[r2SCAN] a-In-Zn-O (cation ratio In:Zn = 5:1), O atom (bonded to 3 In; 3.08 Å from the defect) at interstitial H (charge -1; as H on metal; nearest metals In at 1.9 Å, In at 2.3 Å, Zn at 2.6 Å, Zn at 2.9 Å and In at 3.2 Å) (remark: such values missed their lab check; a learned potential made the glass; usually not the lowest form at this charge): quadrupole coupling C_Q of ¹⁷O = 4.62 MHz, field-gradient asymmetry η = 0.68